Computed values

HSE06 gives Cs3Ba2NpS6 [C2/m] a theoretical smallest direct band-gap energy Eg,dir of 1.81 eV.
HSE06 predicts that Mg3MoO6 [R-3] has a theoretical smallest direct band-gap energy Eg,dir of 3.94 eV and a theoretical energy gap including spin-orbit interaction of 3.81 eV.
r2SCAN+rVV10 predicts that RbY2AgS4 [Cmcm] has a theoretical smallest direct band-gap energy Eg,dir of 1.75 eV.
HSE06 predicts that lithiotantite (LiTa3O8) has a theoretical smallest direct band-gap energy Eg,dir of 5.32 eV, a theoretical energy gap including spin-orbit interaction of 5.21 eV and a theoretical minimum direct band gap with spin-orbit coupling of 5.29 eV.